PBEsol gives L12 TaCo₃ (remark: metallic, and in good metals electrons carry most of the heat) an electronic thermal conductivity LσT at room temperature (Wiedemann–Franz) of 64.00 W/(m K), a Debye sound velocity of 3.83 km/s, a highest acoustic velocity v_max over all propagation directions of 6.43 km/s, a min. single-crystal sound speed (all directions) of 2.93 km/s, a Zac (polycrystalline) of 78.5 MRayl and a minimum lattice thermal conductivity at room temperature (Cahill model) of 1.19 W/(m K). r2SCAN gives CaCu5-type LaCu₅ (remark: metallic, and in good metals electrons carry most of the heat) an electronic thermal conductivity LσT at room temperature (Wiedemann–Franz) of 31.00 W/(m K), a Debye sound velocity of 2.19 km/s, a highest acoustic velocity v_max over all propagation directions of 4.41 km/s, a min. single-crystal sound speed (all directions) of 1.93 km/s, a Zac (polycrystalline) of 34.8 MRayl and a minimum lattice thermal conductivity at room temperature (Cahill model) of 0.68 W/(m K).